We ran rev-vdW-DF2 on the reaction Ru(cyclo[C(CH2CH3)CCHCHCH])(dmpd)* → Ru(dmpd)* + cyclo[C(CH2CH3)CCHCHCH]* on Ru(10-15) (dmpd: 2,4-dimethylpentadienyl) (remark: this method puts whole depositions too far uphill) and found that its reaction energy (each species adsorbed separately) is -0.47 eV.